When Ag at the Σ11 (113)[1-10] symmetric tilt grain boundary in fcc Ir (substituting for Ir, 1.17 solute atoms per nm²) is calculated with r2SCAN, the nearest-neighbour Ag–Ir spacing (minimum) is 2.77 Å, the QTAIM (Bader) atomic charge of the Ag solute is 0.21 e and the Δδn (normal expansion, relative to clean GB) is 0.02 Å.